Calculations on dilithium cyanamide(100) surface [I4/mmm, no. 139] (slab thickness = 3.7 Å) with LAK yield a VBM depth below vacuum of 5.1 eV. With BEEF-vdW, we obtain for Li₂BaSrBi₂(112̄0) surface [P3̄m1, no. 164] (slab thickness = 9.9 Å) a VBM depth below vacuum of 3.5 eV. With r2SCAN, we obtain for Ag₂CdSiS₃Te(010) surface [Cm, no. 8] (slab thickness = 11.8 Å) a VBM depth below vacuum of 5.9 eV. Calculations on a (010)-cut slab of ordered Mg₀.₂Cd₀.₈Se (t_film ≈ 9 Å, surface ∥ parent {110}_cubic) with HISS yield a VBM depth below vacuum of 6.7 eV.